Simulation summary

We ran vdW-DF2 on tricarbonyl(1,3-cyclohexadiene)ruthenium adsorbed on bare β-Mo2N(001) (molecular adsorption, coverage 0.69 nm⁻²) (remark: the surface is metastable, as it has a lower form; at best metastable, as a reacted form is lower in r2SCAN+rVV10) and found that its shortest bond from adsorbate C to surface Mo is 2.14 Å.
When cyclo[CCHCHCHCH] adsorbed on Mo(321) is calculated with rev-vdW-DF2, the shortest bond from adsorbate C to surface Mo is 2.14 Å, the longest C-C bond length within the adsorbate is 1.45 Å and the C-H bond length within the adsorbate is 1.09 Å.